r2SCAN run on ordered Sr1.5Ca3.5Ga2 (C2/m, #12) finished: net magnetic moment μ = 0.00 μ_B/atom